Calculated properties

Formula; Case; Theory; Remark; Bond length F-S [Å]; Hydrogen-bond length from H to its acceptor (accepted from O) [Å]; Height above the adsorbate-free surface's top heavy atom [Å]
Si0.5Ge0.5(100), with OH on each dimer's Si and H on its Ge, on alternate sides of the row; "F atom (in F4S, which has no bond to the surface; bonded to S; accepting an H bond from O; one of 2 alike) of reacted SF6 (split into F4S (with no bond to the surface) and 2 × F (on Si)), coverage 0.82 per nm²"; r2SCAN+rVV10; "one random arrangement of the alloy; other products may be lower"; 1.75; 1.82; 0.3